low-density a-InGaZnO₄ (ρ = 4.75 g/cm³), Zn atom (bonded to 4 O; 2.85 Å from the defect) at an O vacancy (charge +2; the missing O was bonded to 2 In and 1 Ga; nearest metals In at 2.2 Å, Ga at 2.3 Å, Zn at 2.8 Å and In at 3.3 Å); r2SCAN (remark: such values missed their lab check; a learned potential made the glass; includes a lasting rearrangement of the glass); ⁶⁷Zn C_Q: 30.6 MHz; electric field gradient asymmetry parameter: 0.71
amorphous In-Ga-Zn oxide (In:Ga:Zn = 1:3:6), Zn atom (bonded to 4 O; 3.60 Å from the defect) at interstitial H (charge -1; as H on metal; nearest metals Zn at 1.6 Å, Ga at 2.4 Å, Zn at 2.8 Å, Zn at 2.9 Å and Zn at 3.0 Å); LAK on r2SCAN geometries (remark: such values missed their lab check; a learned potential made the glass; usually not the lowest form at this charge); ⁶⁷Zn C_Q: 21.3 MHz
non-crystalline Ga-Zn oxide of metal composition Ga:Zn = 1:1, Zn atom (bonded to 4 O; 3.50 Å from the defect) at an O vacancy holding one H (charge +1; as H on metal; the missing O was bonded to 2 Ga and 1 Zn; nearest metals Zn at 1.9 Å, Ga at 2.1 Å, Ga at 2.2 Å, Ga at 3.2 Å and Zn at 3.2 Å); r2SCAN (remark: such values missed their lab check; a learned potential made the glass); ⁶⁷Zn C_Q: -27.0 MHz; electric field gradient asymmetry parameter: 0.63
In-Ga-Zn oxide (amorphous, 3:1:2 metal atomic ratio), Zn atom (neighbours O at 1.85, 1.94, 1.99 and 2.28 Å; nearest metal Zn at 2.78 Å; 2.86 Å from the defect) at an O vacancy (charge +2; the missing O was bonded to 1 In, 1 Ga and 2 Zn; nearest metals Zn at 2.6 Å, Zn at 2.9 Å, Ga at 3.1 Å, In at 3.1 Å and In at 3.4 Å); HSE06 on r2SCAN geometries (remark: such values missed their lab check; a learned potential made the glass; includes a lasting rearrangement of the glass); ⁶⁷Zn C_Q: 40.2 MHz; electric field gradient asymmetry parameter: 0.79
In-Ga-Zn oxide (amorphous, 1:3:2 metal atomic ratio), Zn atom (bonded to 4 O at 1.91 to 2.06 Å), no defects, quench #4; LAK on r2SCAN geometries (remark: such values missed their lab check; a learned potential made the glass); ⁶⁷Zn C_Q: 22.4 MHz
amorphous Ga-Zn oxide (Ga:Zn = 1:5), Zn atom (bonded to 4 O; 3.09 Å from the defect) at interstitial H (charge -1; as a hydroxyl; nearest metals Ga at 2.4 Å, Zn at 2.5 Å, Zn at 2.5 Å, Zn at 2.6 Å and Zn at 3.0 Å); LAK on r2SCAN geometries (remark: such values missed their lab check; a learned potential made the glass; it may ionize in a larger cell; metals trap two of the electrons, and in HSE06 such forms are almost never as stable as charge +1; includes a lasting rearrangement of the glass; the sign means little, as η is near 1); ⁶⁷Zn C_Q: -20.9 MHz
amorphous In-Zn oxide (In:Zn = 5:1), Zn atom (bonded to 5 O; 3.44 Å from the defect) at interstitial H (charge -1; as a hydroxyl; nearest metals Zn at 2.1 Å, In at 2.5 Å, In at 2.5 Å, In at 2.6 Å and In at 3.2 Å); HSE06 on r2SCAN geometries (remark: such values missed their lab check; a learned potential made the glass; it may ionize in a larger cell; metals trap two of the electrons, and in HSE06 such forms are almost never as stable as charge +1); ⁶⁷Zn C_Q: -19.9 MHz
In-Ga-Zn oxide (amorphous, 5:1:3 metal atomic ratio), Zn atom (with a share of the trapped electrons; neighbours O at 1.89, 2.01 and 2.03 Å; nearest metal In at 2.64 Å; 3.81 Å from the defect) at interstitial H (charge -1; as a hydroxyl; nearest metals Ga at 2.4 Å, Ga at 2.5 Å, In at 2.6 Å, Zn at 3.0 Å and In at 3.1 Å); r2SCAN (remark: such values missed their lab check; a learned potential made the glass; it may ionize in a larger cell; metals trap two of the electrons, and in HSE06 such forms are almost never as stable as charge +1; includes a lasting rearrangement of the glass); ⁶⁷Zn C_Q: -22.8 MHz; electric field gradient asymmetry parameter: 0.51
In-Ga-Zn oxide (amorphous, 1:1:4 metal atomic ratio), Zn atom (bonded to 3 O; to 4 O without the defect; 2.56 Å from the defect) at an O vacancy holding one H (charge +1; as H on metal; the missing O was bonded to 1 Ga and 3 Zn; nearest metals Ga at 1.7 Å, Zn at 1.9 Å, Zn at 2.5 Å, Zn at 2.6 Å and Zn at 3.2 Å); HSE06 on r2SCAN geometries (remark: such values missed their lab check; a learned potential made the glass; includes a lasting rearrangement of the glass); ⁶⁷Zn C_Q: 58.1 MHz
In-Ga-Zn oxide (amorphous, 2:1:1 metal atomic ratio), Zn atom (bonded to 4 O; 3.74 Å from the defect) at an O vacancy holding one H (charge -1; as H on metal; the missing O was bonded to 1 Ga and 2 Zn; nearest metals Zn at 1.6 Å, Ga at 1.6 Å, Zn at 2.2 Å, Zn at 2.6 Å and In at 3.3 Å); HSE06 on r2SCAN geometries (remark: such values missed their lab check; a learned potential made the glass; the structure isn't a minimum in HSE06; it may ionize in a larger cell; metals trap two of the electrons, and in HSE06 such forms are almost never as stable as charge +1); ⁶⁷Zn C_Q: 21.5 MHz
In-Ga-Zn oxide (amorphous, 3:1:1 metal atomic ratio), Zn atom (bonded to 4 O at 1.87 to 2.12 Å), no defects, quench #3; LAK on r2SCAN geometries (remark: such values missed their lab check; a learned potential made the glass); ⁶⁷Zn C_Q: -31.3 MHz
In-Ga-Zn oxide (amorphous, 5:1:6 metal atomic ratio), Zn atom (bonded to 3 O at 1.88 to 1.93 Å), no defects, quench #1; HSE06 on r2SCAN geometries (remark: such values missed their lab check; a learned potential made the glass); ⁶⁷Zn C_Q: 51.5 MHz
In-Ga-Zn oxide (amorphous, 1:1:2 metal atomic ratio), Zn atom (bonded to 4 O at 1.94 to 2.19 Å), no defects, quench #2; LAK on r2SCAN geometries (remark: such values missed their lab check; a learned potential made the glass); ⁶⁷Zn C_Q: 26.1 MHz
amorphous In-Zn oxide (In:Zn = 1:3), Zn atom (bonded to 4 O; 3.23 Å from the defect) at an O vacancy (charge +2; the missing O was bonded to 3 In and 1 Zn; nearest metals Zn at 1.7 Å, In at 2.6 Å, In at 2.7 Å, In at 2.8 Å and Zn at 3.2 Å); HSE06 on r2SCAN geometries (remark: such values missed their lab check; a learned potential made the glass; includes a lasting rearrangement of the glass); ⁶⁷Zn C_Q: -18.1 MHz
non-crystalline In-Zn oxide of metal composition In:Zn = 1:1, Zn atom (bonded to 4 O at 1.94 to 2.00 Å), no defects, quench #2; LAK on r2SCAN geometries (remark: such values missed their lab check; a learned potential made the glass; the sign means little, as η is near 1); ⁶⁷Zn C_Q: -16.3 MHz
In-Ga-Zn oxide (amorphous, 4:2:3 metal atomic ratio), Zn atom (bonded to 4 O at 1.91 to 2.00 Å) (the higher in coupling of 2 such), no defects, quench #3; LAK on r2SCAN geometries (remark: such values missed their lab check; a learned potential made the glass); ⁶⁷Zn C_Q: 18.5 MHz
In-Ga-Zn oxide (amorphous, 10:1:1 metal atomic ratio), Zn atom (bonded to 4 O; 3.22 Å from the defect) at an O vacancy (charge 0; the missing O was bonded to 3 In; nearest metals In at 2.0 Å, In at 2.1 Å, In at 2.3 Å, In at 2.9 Å and Zn at 3.2 Å); HSE06 on r2SCAN geometries (remark: such values missed their lab check; a learned potential made the glass; it may ionize in a larger cell; the sign means little, as η is near 1); ⁶⁷Zn C_Q: 17.4 MHz
amorphous In-Zn oxide (In:Zn = 1:5), Zn atom (bonded to 3 O at 1.91 to 1.97 Å), defect-free, quenched sample 2; r2SCAN (remark: such values missed their lab check; a learned potential made the glass); ⁶⁷Zn C_Q: 44.6 MHz; electric field gradient asymmetry parameter: 0.38
amorphous In-Ga-Zn oxide (In:Ga:Zn = 2:1:2), Zn atom (neighbours O at 1.93, 1.97, 2.04 and 2.04 Å; nearest metal Zn at 2.97 Å; 3.81 Å from the defect) at an O vacancy (charge +2; the missing O was bonded to 2 Ga and 1 Zn; nearest metals Zn at 2.1 Å, Ga at 2.3 Å, Ga at 2.8 Å, Zn at 3.1 Å and In at 3.1 Å); LAK on r2SCAN geometries (remark: such values missed their lab check; a learned potential made the glass); ⁶⁷Zn C_Q: -18.6 MHz; electric field gradient asymmetry parameter: 0.33
In-Ga-Zn oxide (amorphous, 2:1:3 metal atomic ratio), Zn atom (bonded to 4 O; 3.96 Å from the defect) at interstitial H (charge +1; as a hydroxyl; nearest metals Zn at 2.3 Å, In at 2.3 Å, Zn at 2.4 Å, Ga at 2.7 Å and Zn at 3.0 Å); r2SCAN (remark: such values missed their lab check; a learned potential made the glass); ⁶⁷Zn C_Q: 15.4 MHz; electric field gradient asymmetry parameter: 0.13
In-Ga-Zn oxide (amorphous, 1:2:1 metal atomic ratio), Zn atom (bonded to 4 O; 3.81 Å from the defect) at an O vacancy holding one H (charge -1; as H on metal; the missing O was bonded to 1 In, 1 Ga and 1 Zn; nearest metals Ga at 1.7 Å, In at 2.1 Å, Zn at 2.5 Å, Ga at 2.9 Å and Ga at 3.1 Å); LAK on r2SCAN geometries (remark: such values missed their lab check; a learned potential made the glass; it may ionize in a larger cell; metals trap two of the electrons, and in HSE06 such forms are almost never as stable as charge +1); ⁶⁷Zn C_Q: 17.4 MHz